As measured, ZnSe (F-43m) has a bulk modulus of 62.4 GPa (zincblende). Calculations on zinc-blende ZnSe in No. 216 with r2SCAN+rVV10 yield an incompressibility of 68 GPa.
With r2SCAN meta-GGA, we obtain for TiMo₂B₂ in No. 127 a mean atomic volume of 11.2 Å3/atom.
Calculations on CuRhTe₄ in No. 10 with r2SCAN+rVV10 yield a crystallographic density D_x of 7.53 g/cm^3, a formation energy ΔE_cp relative to the most competing phases of 7 meV atom⁻¹, a cohesive energy E_c of 3.57 eV atom⁻¹ and a DOS(E_F) of 0.34 per eV per atom.
With r2SCAN+rVV10, we obtain for PtMo₇Se₁₆ in No. 1 a maximum magnetic moment on an individual atom of 0.35 Bohr magnetons, a saturation magnetization of 0.00 T and an energy of the lowest non-ferromagnetic order relative to the ferromagnetic state of -13 meV per magnetic atom.
Calculations on a neutral O vacancy (V_O) in double perovskite tricalcium tellurate with r2SCAN meta-GGA yield a M_tot(with vacancy) − M_tot(pristine) of 0.00 Bohr magnetons.
With optB86b-vdW, we obtain for In3Se4 in R-3m an energy barrier for interlayer sliding of 2.69 meV/Å^2 and a sliding energy barrier (higher value if there are two interlayer gaps) of 2.69 meV/Å^2.
Calculations on K2Pb2Ge2O7 in P-3 with r2SCAN+rVV10 yield a total magnetic moment per atom of 0.00 μB/atom.
With the study of adsorption in BEEF-vdW (on RPBE's structures), we obtain for Heusler YAg₂In(110) surface a BEEF-vdW ensemble uncertainty in the O adsorption energy of 0.29 eV.
With r2SCAN meta-GGA, we obtain for lanthanum dioxide carbonate in No. 15 a rigidity modulus of 49 GPa and an elastic modulus of 130 GPa.
With r2SCAN0, we obtain for Mg₇ZnSc₁₆O₃₂ in No. 215 a theoretical E_gap of 6.88 eV.
Calculations on CsLiUF₈ in No. 82 with r2SCAN meta-GGA yield a total magnetic moment per atom of 0.00 μB/atom.
Calculations on BaY2PtO5 in P4/mbm with r2SCAN meta-GGA yield a rigidity modulus of 67 GPa and an elastic modulus of 175 GPa.
With the study of a defect (r2SCAN, against HSE06's band edges), we obtain for a Cl interstitial (Clᵢ) in hexagonal zinc metatitanate a ΔH_f of the defect at E_F = E_VBM + E_g/2 in its most favorable growth limit of 6.06 eV and an energy to form the interstitial from its elemental reservoir at a mid-gap Fermi level of 4.86 eV.
Calculations on Hf₂Ti₃Ge₄(113̄) surface in No. 14 with r2SCAN meta-GGA yield a surface energy σ of 1.95 J/m².
Calculations on TlTbTe₂ in No. 166 with r2SCAN+rVV10 yield a mean atomic volume of 34.1 Å3/atom.
With r2SCAN meta-GGA, we obtain for Na₄IrO₄ in No. 87 a mean atomic volume of 13.2 Å3/atom.
Calculations on La₂ThO₄Te in No. 123 with r2SCAN meta-GGA yield a crystallographic density D_x of 7.53 g/cm^3, a formation energy ΔE_cp relative to the most competing phases of 14 meV atom⁻¹ and a cohesive energy E_c of 7.05 eV atom⁻¹.
Calculations on substitutional Si on the O site (Si_O) in wurtzite zinc monoxide in No. 186 with the study of a defect (r2SCAN, along one configuration coordinate) yield a full width at half height of the defect luminescence band at 300 K of 0.52 eV and a Huang-Rhys factor of the defect of 15.6.
With r2SCAN+rVV10, against HSE06's band edges, we obtain for substitutional Cu on the Hg site (Cu_Hg) in MgHg₂S₃ in No. 44 an energy of the defect's acceptor level (E_VBM = 0) of 0.90 eV and a depth of the deepest CTL from the closest band edge of 0.64 eV.
Calculations on Mg₁₆Sn₁₆BiP₃₁ in No. 5 with r2SCANh yield a formation energy from the elements of -0.41 eV atom⁻¹.
With HSE06 hybrid DFT, we obtain for ZnAsS₃ in No. 12 a theoretical E_gap of 2.62 eV.
Calculations on AlZr6N3 in P21/m with r2SCAN meta-GGA yield an incompressibility of 150 GPa.
With DD-RSH-CAM with spin-orbit coupling, we obtain for chalcopyrite cadmium germanium diphosphide a theoretical difference between the lowest direct and fundamental band gaps (E_dir − E_g) in DD-RSH-CAM of 0.00 eV.
With r2SCAN meta-GGA, we obtain for Ti₃GeO₈ in No. 21 an incompressibility of 200 GPa.
With r2SCAN meta-GGA, we obtain for K₃GeTe₃ in No. 15 a r2SCAN-calculated ε_inf of 5.22.
With r2SCAN meta-GGA, we obtain for the (10-10) surface of Pd2Pt in P-3m1 an E_vac − E_F of 5.10 eV.
With r2SCAN+rVV10, we obtain for RbTiSe2 in R-3m a crystallographic density D_x of 4.84 g/cm^3, a formation energy ΔE_cp relative to the most competing phases of 47 meV atom⁻¹, a cohesive energy E_c of 4.19 eV atom⁻¹ and a DOS(E_F) of 0.30 per eV per atom.
Measurements on SiC (cubic, F-43m) find an ionisation energy of 7 eV (photoemission threshold). With r2SCAN meta-GGA, we obtain for 8H-carborundum(112̄0) surface an ionization potential (IP) of 5.56 eV.
Calculations on CuCd₂GaTe₄ in No. 121 with the study of doping limits (r2SCAN, against HSE06's band edges) yield a CBM energy minus n-type Fermi-level pinning energy of 0.37 eV, a p-type doping limit relative to the valence band maximum of 0.23 eV and a minimum of the electron and hole doping limits of 0.23 eV.
With r2SCAN meta-GGA, we obtain for Ta₂NbRu in No. 225 a total magnetic moment per atom of 0.00 μB/atom.
Calculations on Sc2PbN in P63/mmc with r2SCAN meta-GGA yield a mean atomic volume of 17.5 Å3/atom.
With the study of adsorption in HSE06 (starting from r2SCAN's structures), we obtain for Ba₃Hf₂O₇(001) surface in No. 139 an adsorption energy E_ads of H₂O calculated with the HSE06 hybrid functional of -0.83 eV, an adsorption energy E_ads of NH₃ calculated with the HSE06 hybrid functional of -0.51 eV and an E_ads(H₂O) − E_ads(NH₃) (HSE06) of -0.32 eV.